Simulation summary

Cs4Sb3As2P (Cm) was studied in DFT (LDA) (remark: doubtful: it includes the strain energy of another functional's geometry), where its formation energy equals -0.4 eV/atom. Within DFT-PBEsol, β-Zn2V2O7 is found to have a formation energy of -2.1 eV/atom. Within AM05, SrCaGe (Pnma) (remark: doubtful: it includes the strain energy of another functional's geometry) is found to have a formation energy of -0.6 eV/atom. A15 Nb3Ga (Pm-3n) was studied in PET-OMat-S (machine-learned potential), where its formation energy equals -0.2 eV/atom. ordered Al0.5Ga0.5Cl3 (C2) was studied in PBEsol+D3, where its formation energy equals -1.5 eV/atom. Within PET-OMat-S (machine-learned potential), In2Ga4As3N3 (Cm) is found to have a formation energy of -0.1 eV/atom. Within DFT-PBEsol, LuYB8 (Pmc21) is found to have a formation energy of -0.6 eV/atom. Mg2Hf2ZrTiO10 (Cm) was studied in DFT-PBEsol, where its formation energy equals -3.3 eV/atom. Within DFT-PBEsol, ordered Mg0.75Cd0.25S0.25Se0.25Te0.5 (Pmm2) is found to have a formation energy of -0.9 eV/atom. Within PBE+D3(BJ), HgZnSeSO8 (Pm) (remark: doubtful: it includes the strain energy of another functional's geometry) is found to have a formation energy of -1.0 eV/atom. Within DFT-PBE, Si5CGe4 (Imm2) (remark: doubtful: it includes the strain energy of another functional's geometry) is found to have a formation energy of 0.2 eV/atom. ordered Al0.25In0.75P (P-43m) was studied in DFT-PBEsol, where its formation energy equals -0.3 eV/atom. Within PET-MAD-S 1.6 (machine-learned potential), a sheet of InAlSe2 is found to have a formation energy of -0.7 eV/atom. Within r2SCAN+D3(BJ), InTe (R3m) (remark: doubtful: it includes the strain energy of another functional's geometry) is found to have a formation energy of -0.4 eV/atom. When InTe (I4/mcm) is measured, the formation enthalpy is -17.2 kcal/mol (298 K). CdSnTe3 (R3m) was studied in DFT-PBE, where its formation energy equals -0.2 eV/atom. Co2NiCl5Br (Cm) was studied in rev-vdW-DF2, where its formation energy equals -0.7 eV/atom. Within DFT-PBE, GdCl3 (P63/m) is found to have a formation energy of -2.3 eV/atom. In the lab, it shows a formation enthalpy of -245.5 kcal/mol, or -2.661 eV/atom (298 K). Within SevenNet-0 (machine-learned potential), Sc3CdAg2Sn3 (Amm2) is found to have a formation energy of -0.5 eV/atom. ordered W0.5Mo0.5N (R3) was studied in DFT-PBE (remark: doubtful: it includes the strain energy of another functional's geometry), where its formation energy equals -0.5 eV/atom. Within DFT-PBEsol, sinoite (Si2N2O) (remark: doubtful: it includes the strain energy of another functional's geometry) is found to have a formation energy of -1.7 eV/atom. In experiments on it, the formation enthalpy is -1.917 eV/atom (sinoite, 298.15 K). α-CdSO4 (Pmn21) was studied in r2SCAN+D4 (remark: doubtful: it includes the strain energy of another functional's geometry), where its formation energy equals -1.6 eV/atom. In the lab, it shows a formation enthalpy of -1.61 eV/atom (orthorhombic, 298 K). Cs3OI (P63/mmc) was studied in SevenNet-l3i5 (machine-learned potential), where its formation energy equals -1.3 eV/atom. Sb2Te3 (R-3m) was studied in r2SCAN+D4 (remark: doubtful: it includes the strain energy of another functional's geometry), where its formation energy equals -0.1 eV/atom. Experiment gives it a formation enthalpy of -56.5 kJ/mol (rhombohedral, 298 K). Within rVV10, a nanosheet of GeSb2Se2Te2 (Cm) (1 layer) is found to have a formation energy of -0.1 eV/atom.